Simulation summary

formula	space group	system	theory	remark	result	experimental value
B20 CoSi	-	(001)-oriented surface, 6.6 Å thick layer	LDA	-	vacuum work function 4.80 eV	CoSi (P213): work function 4.87 eV (polycrystal)
beta-GaAlO3	C2/m	(100)-oriented surface, 6.0 Å thick layer	PBE	-	E_vac − E_VBM 7.16 eV	-
monoclinic Ge2SiN4	P21/m	(010)-oriented surface, 4.6 Å thick layer	HSE06@PBE	-	E_vac − E_VBM 6.84 eV	-
tetragonal SrZnNF	P4/nmm	(100)-oriented surface, 3.7 Å thick layer	HSE06@PBE	-	E_vac − E_VBM 3.95 eV	-
orthorhombic GaCl2	Pnna	-	WC	-	theoretical lowest direct band-gap energy E_dir 3.499 eV	-
triclinic HfZrN2	P-1	C-for-N substitution (next to 4 Hf and 2 Zr), 1/16 substitution	PET-OMat-S (machine-learned potential)	-	ΔE_sub 1.36 eV	-
trigonal Mg2SSe	P3m1	(11-20)-oriented surface, 4.1 Å thick layer	PBE+D3(BJ)	doubtful: it includes the strain energy of another functional's geometry	surface energy γ 0.62 J/m^2	-
D03-ordered Fe3Co	-	-	MACE-MPA-0 (machine-learned potential)	-	ΘD (elastic) 534.8 K	-
rhombohedral Cd4SSeTe2	R3m	-	PBEsol	-	a 4.407 Å; lattice constant c 43.24 Å	-
trigonal MoWN2	P3m1	C-for-N substitution (site 2 of 4), 1/16 substitution	PBE	-	ΔE_sub -0.05 eV	-
orthorhombic HfPdSi	Pnma	Ta-for-Hf substitution, dopant: Ta, 25%	mBJ	-	theoretical energy of the lowest unoccupied state relative to the highest occupied state 0.000 eV	-
NaPd3O4	Pm-3n	Cd substituting for Na, 1 in 4	PBE	-	a 5.754 Å; average distance from the impurity site to the 8 nearest atoms 2.444 Å; volume change per atom 1.396 %	-
FeCo2	P-6m2	(11-20) surface, 6.1 Å film	PBEsol	-	⟨dNN⟩ 2.372 Å; geometric slab thickness excluding atomic radii 5.006 Å; shortest interatomic distance 2.328 Å	-
trigonal Si3H	P-3m1	2D sheet, 2 monolayers	LDA	-	electron affinity (EA) 3.96 eV	-
rhombohedral Mg2Zn3S3Se2	R3m	-	SevenNet-0 (machine-learned potential)	-	formation enthalpy -0.98 eV/atom	-
SnGe2SiO8	P2	neutral Si-on-Ge antisite (site 1 of 2), 24-atom cell	PBE0	-	theoretical largest eigenvalue gap in the neighborhood of the Fermi level 4.877 eV; theoretical energy of the lowest unoccupied state relative to the highest occupied state 4.877 eV	-